Computed values

compound & space group & case & method & remark & total spin magnetic moment of the cell [μ_B] & highest spin magnetic moment among all atomic sites [μ_B] \\
\hline
scandium gallium aluminum nitride (ScGa$_{2}$Al$_{3}$N$_{6}$) & P3m1 & neutral missing N atom (site 2 of 6), 36-atom cell & r2SCAN meta-GGA & - & 1 & 0.099 \\
CoGaB$_{2}$O$_{6}$ & R$\bar{3}$ & Cd replacing Ga, 1 in 4 & r2SCAN meta-GGA & doubtful: the moment doesn't fit the electron count, so bands are partly filled on this k-mesh & 16.42 & 3.167 \\
Ba2ZrTiO6 & P4mm & Sc substituting for Ti, 1 in 4 & MVS & - & 0.970 & 0.104 \\
calcium vanadium oxide (Ca$_{2}$VO$_{3}$) & C2/m & neutral missing Ca atom, 48-atom cell & r2SCAN meta-GGA & doubtful & 0.136 & 2.263 \\
K2NiBr5 & I4mm & Se substituting for Br (5-fold site), 1 in 20 & DFT (PBEsol) & - & 3 & 0.649 \\
zirconium(IV) nitride & R$\bar{3}$m & neutral missing Zr atom (6-fold site), 28-atom cell & BEEF-vdW & doubtful: the moment doesn't fit the electron count, so bands are partly filled on this k-mesh & 2.585 & 0.197 \\
Al$_{6}$C$_{3}$N$_{2}$ & R$\bar{3}$m & Se replacing C (6-fold site), 1 in 12 & DFT (PBEsol) & doubtful & 0.387 & 0.014 \\
Y2CrMnO6 & P21/c & neutral Y vacancy, 40-atom cell & r2SCAN+rVV10 & not the ground state & 25 & 3.143 \\
cesium sodium mercury sulfide (CsNaHgS$_{2}$) & C2/m & neutral missing Na atom, 30-atom cell & r2SCAN+rVV10 & - & 1 & 0.142 \\
Cs2US4 & I4/mmm & Nb substituting for U, 1 in 5 & DFT (PBEsol) & doubtful & 0.466 & 0.032 \\
Zn$_{4}$SeTe$_{3}$ & P3m1 & neutral interstitial Zn, 32-atom cell & r2SCAN meta-GGA & doubtful & 0.111 & 0.037 \\
tavorite LiFeSO4F & P-1 & Nb substituting for S, 1 in 4 & r2SCAN+rVV10 & doubtful & 0.160 & 3.687 \\